| Crystal | Space group | Case | Theory | Binding energy (positive if they attract) (Al_Hf(-1) + Mg_Hf(-2) → Al_Hf–Mg_Hf(-3)) [eV] |
|---|---|---|---|---|
| HfO2 | Pca21 | Al on Hf's site next to Mg on Hf's site | r²SCAN | -0.11 |